DFT results

LDA run on bromine on the Si(111) surface strained by +0.8% (remark: counted from the hydrogen-terminated face) finished: additional surface stress = -0.222 N/m
DFT-PBEsol run on −1.7%-strained (111)-oriented diamond with a mixed 2:1 fluorine/hydrogen termination (remark: counted from the hydrogen-terminated face) finished: additional surface stress = -1.26 N/m
LDA run on CH3 on Si(111) at +1% strain (remark: counted from the hydrogen-terminated face) finished: additional surface stress = 0.286 N/m